Computed values

Calculations on the gas-phase reaction InH2(nPr) → InH2 + nPr with CCSD(T)//PBE0-D3(BJ) (remark: not checked against measurements) yield a bond dissociation enthalpy at 298 K of 254.5 kJ mol⁻¹. With r2SCAN + T-matrix and Boltzmann transport, we obtain for As in an interstitial position (As_i) in germanium (1E20 defects/cc, defect charge -1, free-carrier scattering off) (remark: this method missed its lab check on dopants that give free carriers; rough, as an atom is too loosely held to be harmonic) a κL reduction at 300 K of 53 % and an excess thermal resistivity at 300 K of 19 m K/kW. Calculations on a 3-layer stack of InSe in AbbA BccB AbbA stacking (anion positions in capital letters, lowest atomic plane first) with HSE06 on r2SCAN+rVV10 geometries (remark: not checked against measurements) yield a vacuum-aligned VBM (upper-side vacuum as zero, at 0.15 of the Γ-to-K path) of -6.009 eV, a layer 1 contribution to the VBM (layers counted from the bottom) of 25 %, a layer 2 contribution to the VBM (layers counted from the bottom) of 49 %, a layer 3 contribution to the VBM (layers counted from the bottom) of 25 %, an E_CBM(Γ) − E_vac (top side) of -4.379 eV and a layer-projected weight of the conduction band minimum (CBM) on layer 1 from the bottom of 29 %. With DFT (r2SCAN), we obtain for an O atom (bonded to 2 In and 1 Ga at 1.82 to 2.16 Å) in amorphous InGaZnO_x (In/Ga/Zn molar ratio 1/2/1) (quenched, defect-free, sample ID 1) (remark: such values missed their lab check; a learned potential made the glass) a ¹⁷O C_Q of 4.65 MHz and a ηQ of 0.43. Calculations on the breaking of the In-Sb bond in a cluster model of InSb, InCl2(H2O)-SbH2, on reaction with HBr in the aqueous phase (3 additional explicit water molecules, 1 M preassociated etchant, incoming ligand binds to the metal first) with ωB97M-V/SMD//B3LYP-D4 (remark: this method missed its lab check; includes the metal's uptake of water; the metal may hold too few waters) yield an electronic complexation energy (reactant complex minus separated reactants) of -41.7 kJ mol⁻¹, an Eel(TS1, In-Br formation) − Eel(separated reactants) of -37.9 kJ mol⁻¹, an Eel(INT1, bond intact, new non-water group on the metal) − Eel(separated reactants) of -72.7 kJ mol⁻¹, an electronic energy of the second transition state (hydrogen transfer) with respect to the isolated reactants of 21.3 kJ mol⁻¹, an Eel(INT2) − Eel(separated reactants) with the bond intact and a new non-H2O ligand on the metal of -36.5 kJ mol⁻¹ and an electronic energy ΔE of the third TS (rupture of the In–Sb bond) measured from the isolated reactants of -32.3 kJ mol⁻¹. With rev-vdW-DF2, we obtain for a 3-atom Bi cluster on Si(100)-(2×1), with one H on each dimer atom (lowest form found, unreacted with the surface) (remark: the same calculation in r2SCAN+rVV10 missed its lab check; rests on an intact structure that is metastable against reacting with the surface) an energy gain per atom on clustering of isolated adatoms (positive if clustering is favorable) of 1.60 eV, an adatom detachment energy (one atom, final state an isolated adatom) of 2.14 eV and an energy released per atom on forming the adsorbed cluster from free gas-phase atoms (positive if exothermic) of 1.90 eV. With CCSD(T)//PBE0-D3(BJ), we obtain for the gas-phase reaction MoOCl4 → MoCl4 + O (remark: not checked against measurements) an enthalpy of reaction at 298 K of 459.3 kJ mol⁻¹. Calculations on single bismuth adatom on an unsupported perfect monolayer of h-BN (as adsorbed) with r2SCAN+rVV10 yield an electrons lost by Bi according to Bader charge analysis of 0.03 e, a Hirshfeld spin moment of Bi of 2.82 μB, a spin moment of the whole cell (N↑ − N↓) of 3 μB, a shortest Bi-N distance of 3.54 Å and a shortest Bi-B distance of 3.77 Å. With HISS, we obtain for V_O–2F complex near the interface of a-HfO2 on a-SiO2 (a-HfO2 side of interface 1, d = 0.3 Å) (remark: one site in one model; a lower structure may be missing; not checked against measurements) a binding energy against dissociation into 2 free F atoms (positive = bound), at EF = EV of amorphous HfO2 of 3.52 eV and a −ΔE for the capture of 2 free F atoms, EF at midgap of a-HfO2 of 9.88 eV. Calculations on the etch step *AlCl + HCl(g) → *AlCl-Cl + H (on 1 Cl) (HCl splitting its H-Cl bond) on chlorinated α-Al2O3(0001) (terminal Cl: 5.1 nm⁻², bridging OH: 5.1 nm⁻²) (cell area 1.37 nm²) with HSE06-D3(BJ)//r2SCAN+rVV10 (remark: not checked against measurements) yield an E_ads of the reactant (negative if bound) of -0.18 eV and an energy of the same dissociation (from the separated reactants to its lowest product found, which may be bonded otherwise than in the equation) of -0.16 eV. With HSE06-D3(BJ)//r2SCAN+rVV10, we obtain for the etch step *TiCl3 + HCl(g) → *TiCl3-Cl + H (on 1 O) (HCl splitting its H-Cl bond; once the site has reacted with 3 HCl) on bare anatase TiO2(101) (1.16 nm² cell) (remark: not checked against measurements; other bonds change too) a relative energy of the most energetically favourable product found for the same dissociation (separated reactants taken as zero, bonding possibly unlike that in the equation) of -0.96 eV. Calculations on the band of the Si-N stretch of NH2 bonded to Si (mixed with the motion of the slab's own bonds; one mode per cell) at the reacting site before the step N-H* + SiMe3Cl → N-SiMe2Cl* + CH4 on β-Si3N4(0001) with 6.0 NH2 and 6.0 NH per nm² (1.5 nm² cell) with r2SCAN+rVV10 yield a d_avg of the bonds involved in the stretching mode of 1.728 Å, a longitudinal Cartesian force constant between the bonded atoms of 20.2 eV/Å² and a participation of the named motion in the band of 69 %. Calculations on a Zn atom (bonded to 4 O; 2.29 Å from the defect) at an O vacancy holding one H (charge +1; as H on metal; the missing O was bonded to 1 In and 3 Zn; nearest metals Zn at 2.0 Å, In at 2.1 Å, Zn at 2.4 Å, Zn at 2.5 Å and Zn at 3.4 Å) in amorphous InGaZnO_x (In/Ga/Zn molar ratio 3/1/2) with DFT (r2SCAN) (remark: not checked against measurements; a learned potential made the glass; without the cell's charged background, about 0.2 eV higher per unit of positive charge; with the core hole its sign may differ) yield a Zn 1s binding energy shift in the initial-state approximation, relative to the Zn mean in the pristine film of 0.53 eV and a change in the atom's initial-state Zn 1s binding energy on introducing the defect of 0.62 eV. Calculations on a bilayer of WSSe (Se-W-S from the bottom) on WSSe (S-W-Se from the bottom) in AbA BcB stacking (sites lettered from the bottom, anions in capitals) with DFT (LDA) (remark: not checked against measurements) yield a VB edge position relative to E_vac on the upper side of -5.916 eV and a conduction band edge with respect to the vacuum level above the slab of -4.493 eV. With r2SCAN+rVV10, we obtain for one Ru atom on free-standing graphene with a divacancy rebuilt as three pentagons and three heptagons (where it lands) an electrons lost by Ru according to Bader charge analysis of 0.50 e, a Hirshfeld spin moment of Ru of 0.00 μB, a spin moment of the whole cell (N↑ − N↓) of 0 μB and a shortest Ru-C distance of 1.92 Å. Calculations on the reaction CH3* + H* → CH4(g) (recombinative desorption) at two neighbouring top atoms (Ga-CH3 and Ga-H) on otherwise hydrogen-passivated GaN(0001) with an in-plane strain of +3.0% (fractional H surface coverage 0.75, slab supercell with 1.11 nm² surface area per side) with transition-state theory on r2SCAN+rVV10 (remark: this method missed its lab check on barriers) yield a log10[k(700 °C)/s⁻¹] of 0.1, a log10[k(900 °C)/s⁻¹] of 2.3 and a log10[k(1100 °C)/s⁻¹] of 3.8. Calculations on the reaction C (adatom) + Si (top layer) → C (top layer) + Si (adatom) (an adatom's exchange into the top layer) on clean Si(001)-(2×1) under +3.0% biaxial strain (2.51 nm² supercell) with transition-state theory on HSE06-D3(BJ)//r2SCAN+rVV10 (remark: not checked against measurements; a bare dimer is flat rather than buckled in some state; on this stretched face a flat dimer may be lower) yield a log10[k(400 °C)/s⁻¹] of 6.1, a log10[k(600 °C)/s⁻¹] of 7.7, a log10[k(800 °C)/s⁻¹] of 8.7 and a log10[k(1000 °C)/s⁻¹] of 9.4. With DFT (r2SCAN), we obtain for zirconium diboride (P6/mmm, no. 191) (AlB2 prototype, fully relaxed shear in the (0001)[2-1-10] slip system) (remark: not checked against measurements; approximate; only a few wavevectors were tested) a true stress at the onset of the first instability (soft phonon mode) of 41.4 GPa and a γ_eng at first instability of 23.5 %. With r2SCAN+rVV10, we obtain for the reaction OH* + CF3COOH → O2CCF3* + H2O on methylated amorphous SiO2 as a model for SiOCH, with 2.8 Si–CH3 nm⁻² and 1.4 OH nm⁻² (surface cell area 1.45 nm²) (remark: one patch of a glass that a learned potential made; the slab may have a lower form) a dTS(H–O) of the bond formed in the reaction of 0.97 Å, a dTS(Si–O) of the bond formed in the reaction of 1.71 Å, an O–H separation at the saddle point for the bond that breaks of 1.94 Å, a Si–O separation at the saddle point for the bond that breaks of 2.30 Å, a lower limit on the imaginary-mode wavenumber at the TS of 119 cm⁻¹ and a ΔZPE‡ relative to the separated reactants of 0.03 eV. Calculations on an O atom (neighbours Ga at 1.85 Å (which has 4 O), Ga at 1.85 Å (3 O), In at 2.25 Å (6 O), In at 2.47 Å (6 O); 2.79 Å from the defect) at an O vacancy holding two H (charge 0; as two H on metals; the missing O was bonded to 2 Ga and 1 Zn; nearest metals Ga at 1.9 Å, Zn at 2.1 Å, Ga at 2.2 Å, In at 3.4 Å and Ga at 3.7 Å) in amorphous InGaZnO4 of low density (5.24 g/cm³) with HSE06 on r2SCAN geometries (remark: such values missed their lab check; a learned potential made the glass) yield a ¹⁷O C_Q of -1.91 MHz and a ηQ of 0.44. Calculations on B on Si's site in Si2CN4 (Aea2) (with chemical potentials relative to the elements of -2.75 eV for B and -2.98 eV for Si) with r2SCAN with HSE06 band edges (remark: the host itself is unstable; the chemical potentials are unsure; not checked against measurements) yield an energy of formation for net charge -1 with the electron chemical potential at the VBM of 4.12 eV and a defect formation energy at mid-gap of 1.23 eV. Calculations on Zn in an interstitial position (Zn_i) in cubic indium(III) oxide (charge state +2, free-carrier scattering neglected) with PBEsol (partly with r2SCAN force constants) + T-matrix and Boltzmann transport (remark: the same calculation in r2SCAN missed its lab check on dopants that give free carriers; the defect's scattering is probably a little low) yield a defect concentration for a 10% reduction in lattice thermal conductivity at 300 K of 1.4e+19 cm⁻³ and a defect concentration for a 50% reduction in lattice thermal conductivity at 300 K of 2.9e+20 cm⁻³. Calculations on an O atom (bonded to 3 Ga; 2.90 Å from the defect) at an O vacancy holding one H (charge +1; as H on metal; the missing O was bonded to 3 Ga; nearest metals Ga at 1.9 Å, Ga at 2.2 Å, Ga at 2.3 Å, Ga at 3.3 Å and Ga at 3.7 Å) in Ga2O3 (amorphous) with LAK on r2SCAN geometries (remark: such values missed their lab check; a learned potential made the glass) yield a ¹⁷O C_Q of 4.71 MHz. Calculations on an anatase TiO2/ZrO2 (001) superlattice (1 and 1 cation planes in turn, stress-free, space group C2, the ideal anatase cell's axes a ≤ b, single domain at 0 K and fixed strain) with r2SCAN+rVV10 with PBEsol's Born charges and ε∞ (remark: this method missed its lab check; the cell is polar, so this may be a frozen ferroelectric's response) yield a mean static relative permittivity of 37.1, an out-of-plane static dielectric constant of 25.8, a total (electronic + ionic) dielectric constant along a of 42.6, a static εr along b of 42.6 and a static εr along c of 26.1. Calculations on an isolated pair of neutral I and Lu atoms (lowest electronic state found, the interaction energy over the bare nuclei's repulsion) with scalar-relativistic r2SCAN (remark: not checked against measurements) yield a screening function at r = 0.9 Å of 0.00749, a screening function at r = 1 Å of 0.00537, a screening function at r = 1.1 Å of 0.00389, a screening function at r = 1.2 Å of 0.00283, a screening function at r = 1.3 Å of 0.00206 and a screening function at r = 1.4 Å of 0.00152. With PBE0-D3(BJ), we obtain for the gas-phase reaction [ZnBr2]2 → 2 ZnBr2 (remark: not checked against measurements) an enthalpy change of dissociation at 298 K of 86.5 kJ mol⁻¹ and a ΔrS(298 K, 1 bar) of 135 J/(mol K). Calculations on arsenic grain boundary diffusion in fcc copper at the Σ9 (221)[1-10] symmetric tilt GB with RPBE (remark: the same calculation in r2SCAN missed its lab check) yield a segregation energy referenced to the solute's lowest-energy site in bulk Cu (negative values favor segregation) of -0.34 eV. With r2SCAN+rVV10, we obtain for a surface O atom (bonded to 2 Hf, and to C of the adsorbate; level with the adsorbate-free surface's top heavy atom) beside intact adsorbed hexafluoroacetylacetone (enol) on clean m-HfO2(-111) (0.76 nm⁻² coverage) (remark: at best metastable, as a reacted form is lower) a minimum O–Hf bond length of 2.13 Å, a longest O–Hf bond length of 2.22 Å and an O(surface)-C(adsorbate) bond distance of 1.37 Å. With DFT (r2SCAN), we obtain for polar orthorhombic (Pca21) Hf0.5Zr0.5O2 with Be on 3.12% of the cation sites and compensating vacancies on 1.56% of the O sites (stress-free, one quasi-random Zr16Hf15BeO63 cell) (remark: not checked against measurements) a K_VRH of 202 GPa and a shear modulus G (VRH) of 102 GPa. Calculations on N dopant on the O site at the 180° (010) domain wall in orthorhombic Pca2_1 Hf0.5Zr0.5O2 (tetragonal distortion in antiphase across a Pbca-like boundary, polar layers not offset, cation planes alternating along the c axis, net charge -1, defect at nonpolar parent coordinates (0.25, 0.25, 0.25), O site of coordination number 4, 53 Å² of boundary per defect, boundary motion with O traversing the cation plane) with PBEsol on r2SCAN+rVV10 geometries (remark: not checked against measurements) yield a domain-wall motion barrier without the defect, for the same wall area of 0.729 eV. Calculations on Sn-doped InGaZnO4 (R3m, 6.25% of In sites, 7.7×10²⁰ cm⁻³) (gallium and zinc occupying different crystal layers, neutral dopant superlattice, r2SCAN cell parameters of the undoped host, SOC excluded) with DFT (r2SCAN) (remark: the same calculation in HSE06 missed its lab check) yield a Fermi energy measured from the top of the valence band of 2.656 eV, an upward shift of the absorption onset energy of 0.916 eV, an electron optical mass of 0.396 m_0 and an ωp (unscreened) of 1.63 eV. Calculations on La on C's site in C (Fd-3m) (charge +1, no free-carrier scattering, 1e20 defects/cm³) with r2SCAN + T-matrix and Boltzmann transport (remark: this method missed its lab check on dopants that give free carriers) yield a κL reduction at 300 K of 84 % and an excess thermal resistivity at 300 K of 2.3 m K/kW.